Computed values

trigonal KNaCu₂Se₂ (P3̄m1) by DFT (LDA) → wavenumber of the lowest-lying optical phonon at the Brillouin zone centre (negative if imaginary) 52.11 cm⁻¹
trigonal CdSbP (P3m1) by optB88-vdW → wavenumber of the lowest-lying optical phonon at the Brillouin zone centre (negative if imaginary) 83.59 cm⁻¹
tetragonal AuGaSe₂ (P4̄m2) by rev-vdW-DF2 → wavenumber of the lowest-lying optical phonon at the Brillouin zone centre (negative if imaginary) -57.38 cm⁻¹
tetragonal BeSe (beryllium selenide) (P4₂/mnm), +2% uniaxial strain along [001] by PET-MAD-S 1.6 (machine-learned potential) → wavenumber of the lowest-lying optical phonon at the Brillouin zone centre (negative if imaginary) 49.01 cm⁻¹, lattice thermal conductivity (κ_xx + κ_yy + κ_zz)/3 at room temperature 38.25 W/m·K, basal-plane (⊥ c) lattice thermal conductivity at room temperature 32.06 W/m·K, κ_ph ∥ c at room temperature 50.64 W/m·K, isotropic average of the lattice thermal conductivity tensor at room temperature in the absence of isotopic disorder 51.24 W/m·K
SnZnSe2 (P63mc) by r2SCAN+rVV10 → wavenumber of the lowest-lying optical phonon at the Brillouin zone centre (negative if imaginary) 23.81 cm⁻¹
rhombohedral LiLuC₂O₆ (R3̄) by DFT-PBEsol → wavenumber of the lowest-lying optical phonon at the Brillouin zone centre (negative if imaginary) 96.27 cm⁻¹, ε_∞ (isotropic average) 3.068, directionally averaged long-wavelength refractive index 1.752, linear birefringence (e-ray index minus o-ray index) -0.239
tetragonal Zr₂VC₃ (I4/mmm) by PET-OMat-S (machine-learned potential) → wavenumber of the lowest-lying optical phonon at the Brillouin zone centre (negative if imaginary) 154.8 cm⁻¹
trigonal SnPb₅Te₆ (P3̄1m) by DFT (r2SCAN) → wavenumber of the lowest-lying optical phonon at the Brillouin zone centre (negative if imaginary) -40.93 cm⁻¹
trigonal KLiCdO₂ (P3m1) by DFT-PBEsol → wavenumber of the lowest-lying optical phonon at the Brillouin zone centre (negative if imaginary) 99.67 cm⁻¹
tetragonal CaTaIr₂Al (I4̄m2) by hybrid DFT (HSE06) → wavenumber of the lowest-lying optical phonon at the Brillouin zone centre (negative if imaginary) 126.8 cm⁻¹
orthorhombic B₄PAsSb₂ (Pmm2), at 12 GPa by DFT-PBEsol → wavenumber of the lowest-lying optical phonon at the Brillouin zone centre (negative if imaginary) 105.6 cm⁻¹, lattice thermal conductivity (κ_xx + κ_yy + κ_zz)/3 at room temperature 177.2 W/m·K, isotropic average of the lattice thermal conductivity tensor at room temperature in the absence of isotopic disorder 203.9 W/m·K
Mg3HgO4 (P4/nmm) by SevenNet-0 (machine-learned potential) → wavenumber of the lowest-lying optical phonon at the Brillouin zone centre (negative if imaginary) -158.6 cm⁻¹
tetragonal SnGeO₂ (P4/nmm), +2% uniaxial strain along [100] by rev-vdW-DF2 → wavenumber of the lowest-lying optical phonon at the Brillouin zone centre (negative if imaginary) -37.70 cm⁻¹
tetragonal Cd₄ZnSeTe₄ (I4̄m2), -2.25% biaxial strain in the (001) plane, other dimensions held by DFT (r2SCAN) → wavenumber of the lowest-lying optical phonon at the Brillouin zone centre (negative if imaginary) 26.10 cm⁻¹
Ga2AlAs3 (P3m1), +2.4% biaxial strain in the (0001) plane by PET-OMat-S (machine-learned potential) → wavenumber of the lowest-lying optical phonon at the Brillouin zone centre (negative if imaginary) 38.48 cm⁻¹
triclinic CaAlGa₃O₇ (P1), -1% uniaxial strain along [010] by hybrid DFT (HSE06) → wavenumber of the lowest-lying optical phonon at the Brillouin zone centre (negative if imaginary) 91.61 cm⁻¹
tetragonal SrCa₂NSb (P4/mmm) by PET-MAD-S 1.6+D3(BJ) (machine-learned potential) → wavenumber of the lowest-lying optical phonon at the Brillouin zone centre (negative if imaginary) 84.54 cm⁻¹
ZrS2 (R-3m), at 1 GPa by rev-vdW-DF2 → wavenumber of the lowest-lying optical phonon at the Brillouin zone centre (negative if imaginary) 152.4 cm⁻¹
monoclinic AlIn₃P₃Sb (Pm) by PET-MAD-S 1.6 (machine-learned potential) → wavenumber of the lowest-lying optical phonon at the Brillouin zone centre (negative if imaginary) 50.46 cm⁻¹
tetragonal ScZrGa (P4/nmm) by DFT-PBEsol → wavenumber of the lowest-lying optical phonon at the Brillouin zone centre (negative if imaginary) 70.94 cm⁻¹, ρ_ph(300 K) in the ab plane 37.56 μΩ-cm, c-axis resistivity due to electron-phonon scattering at room temperature 109.7 μΩ-cm, total EPC strength λ 0.364, electronic mean free path at room temperature 4.141 nm
tetragonal ScRhPtSn (I4̄m2) by hybrid DFT (HSE06) → wavenumber of the lowest-lying optical phonon at the Brillouin zone centre (negative if imaginary) 91.75 cm⁻¹
NiCuAl (Imma), on the lattice of TiCuAl by MACE-MPA-0 (machine-learned potential) → wavenumber of the lowest-lying optical phonon at the Brillouin zone centre (negative if imaginary) -90.79 cm⁻¹
C40 VSi2 (P6222), +2.25% shear strain between [11-20] and [1-100] by SevenNet-l3i5 (machine-learned potential) → wavenumber of the lowest-lying optical phonon at the Brillouin zone centre (negative if imaginary) 121.9 cm⁻¹
rhombohedral Cd₄ZnSTe₄ (R3m), -1% biaxial strain in the (11-20) plane by Stillinger-Weber (force field) → wavenumber of the lowest-lying optical phonon at the Brillouin zone centre (negative if imaginary) 31.73 cm⁻¹